Compound, Space group, Case, Theory, Remark, Result
Pb2LiO6I, Fm-3m, -, DFT-r2SCAN, doubtful, hole effective mass (harmonic mean over directions) 1.732 m0
hexagonal boron nitride, -, -2% biaxial strain in the (0001) plane, DFT-PBE, doubtful, hole effective mass (harmonic mean over directions) 1.039 m0
SnGeS2, R3m, -, DFT-PBE, -, hole effective mass (harmonic mean over directions) 0.164 m0; Voigt–Reuss–Hill shear modulus 20.87 GPa; VRH-averaged elastic modulus E 52.55 GPa; single-crystal elastic constant C11 89.74 GPa; single-crystal elastic constant C12 24.50 GPa
ellisite (Tl3AsS3), R3m, -, DFT-PBE, doubtful, hole effective mass (harmonic mean over directions) 0.875 m0
HfZr2TiO8, I-42m, "+1.6% uniaxial strain along [001], other dimensions held", DFT-PBE, -, hole effective mass (harmonic mean over directions) 1.737 m0; E_strain 2.240 meV per atom; uniaxial stress σ (positive in tension) 4.119 GPa
Pb2OF2, Cmmm, -, DFT-PBEsol, -, hole effective mass (harmonic mean over directions) 0.730 m0
ScGaN2, P3m1, on the lattice of ScAlN2, DFT-r2SCAN, -, hole effective mass (harmonic mean over directions) 2.304 m0
Hf2PbCaO6, P4/mmm, -, DFT-PBE, doubtful, hole effective mass (harmonic mean over directions) 1.932 m0